| Compound | Space group | System | expt. | Theory | Result |
|---|---|---|---|---|---|
| BaSnNCl | R3m | - | - | PW91 | directionally averaged hole effective mass (harmonic mean) 0.782 m_0 |
| wurtzite InP | P63mc | - | InP (F-43m): bulk modulus = 72.47 GPa | SevenNet-0 (machine-learned potential) | bulk modulus B 57 GPa |
| In2AlN2As | Imm2 | - | - | PBEsol | volume 17.1 A^3/atom |
| GaInAsSb | C2/m | at 6 GPa | - | PBEsol | maximum first-shell Ga–neighbour separation r_max 3.008 Å; ΔV/V0 -7.410 % |